Simulation summary

r2SCAN gives GaIn3P2Sb2 (space group R3m, no. 160) an a of 4.326 Å, a unit cell dimension c of 42.54 Å, a D_calc of 5.199 g/cc, an average nearest-neighbor distance ⟨d_NN⟩ of 2.578 Å and a minimum interatomic distance of 2.365 Å.
r2SCAN predicts that NbSr2O4 (space group I4/mmm, no. 139) has an a of 4.021 Å and a unit cell dimension c of 12.64 Å.
r2SCAN gives copper-site lithium in CuMg4O5 (space group I4/mmm, no. 139) (on 1 of 5 sublattice sites) an a of 2.978 Å, a unit cell dimension c of 20.83 Å, an average bond length at the dopant site (6 nearest neighbors) of 2.151 Å and a lattice volume change on a per-atom basis of -0.633 %.
r2SCAN gives zinc-site gold (9-fold site) in Zn5PtY2 (space group P21/m, no. 11) (on 1 of 20 sublattice sites) an a of 4.119 Å, a lattice parameter b of 8.981 Å, a unit cell dimension c of 8.284 Å, an average bond length at the dopant site (9 nearest neighbors) of 2.827 Å and a lattice volume change on a per-atom basis of 0.832 %.
HSE06 gives PbZrO3 (space group P21/c) an a of 7.152 Å, a lattice parameter b of 5.553 Å and a unit cell dimension c of 7.650 Å.
r2SCAN gives Cu substituting for Au in Au2In3Sb (space group P-4m2) (1 in 8) an a of 4.678 Å, a unit cell dimension c of 6.608 Å, an average bond length at the dopant site (8 nearest neighbors) of 2.781 Å and a lattice volume change on a per-atom basis of -1.516 %.
HSE06 gives CsCO (space group I4/mmm, no. 139) an a of 4.403 Å, a unit cell dimension c of 13.58 Å, a D_calc of 4.060 g/cc, an average nearest-neighbor distance ⟨d_NN⟩ of 1.839 Å and an average distance between Cs and its 9 nearest neighbours of 3.211 Å.
r2SCAN predicts that Al4Ga3InAs8 (space group C2, no. 5) has an a of 11.45 Å, a lattice parameter b of 11.46 Å and a unit cell dimension c of 8.095 Å.
r2SCAN gives gold-site germanium in purple plague (Al2Au) (space group Fm-3m, no. 225) (on 1 of 8 sublattice sites) an a of 6.008 Å, an average bond length at the dopant site (8 nearest neighbors) of 2.692 Å and a lattice volume change on a per-atom basis of 0.127 %.
r2SCAN predicts that strontium-site silver (6-fold site) in Sr3SiO5 (space group P4/ncc, no. 130) (on 1 of 12 sublattice sites) has an a of 6.923 Å, a unit cell dimension c of 10.81 Å, an average bond length at the dopant site (6 nearest neighbors) of 2.540 Å and a lattice volume change on a per-atom basis of -0.832 %.
r2SCAN predicts that aluminum-site cadmium (site 2 of 2) in Al3La9N2 (space group P-3m1, no. 164) (on 1 of 6 sublattice sites) has an a of 7.196 Å, a unit cell dimension c of 8.846 Å, an average bond length at the dopant site (12 nearest neighbors) of 3.638 Å and a lattice volume change on a per-atom basis of 0.541 %.
r2SCAN predicts that zinc-site platinum in kesterite ZnCu2GeTe4 (on 1 of 4 sublattice sites) has an a of 6.001 Å, a unit cell dimension c of 12.02 Å, an average bond length at the dopant site (4 nearest neighbors) of 2.592 Å and a lattice volume change on a per-atom basis of -0.458 %.
r2SCAN predicts that oxygen-site silicon (next to 1 Al and 2 W) in AlWO4 (space group Cmmm, no. 65) (25% Si doping) has an a of 6.389 Å, a lattice parameter b of 8.151 Å, a unit cell dimension c of 2.766 Å, an average bond length at the dopant site (3 nearest neighbors) of 2.550 Å and a lattice volume change on a per-atom basis of 21.29 %.
HSE06 predicts that HgBeS2 (space group I-42d, no. 122) has an a of 5.463 Å, a unit cell dimension c of 10.27 Å, a D_calc of 5.936 g/cc, an average nearest-neighbor distance ⟨d_NN⟩ of 2.230 Å and a minimum interatomic distance of 2.122 Å.
r2SCAN gives TaGe2 (space group Fmmm, no. 69) an a of 4.775 Å, a lattice parameter b of 4.781 Å, a unit cell dimension c of 8.458 Å, a D_calc of 11.22 g/cc, an average nearest-neighbor distance ⟨d_NN⟩ of 2.761 Å and an average distance between Ge and its 10 nearest neighbours of 2.786 Å. When TaGe2 (CrSi2 type, P6222) is measured, the density is 11.392 g/cm³ (X-ray density).
r2SCAN gives AgAuPdSc (space group I-4m2, no. 119) an a of 4.066 Å, a unit cell dimension c of 8.223 Å, a D_calc of 11.15 g/cc, an average nearest-neighbor distance ⟨d_NN⟩ of 2.875 Å and a minimum interatomic distance of 2.875 Å.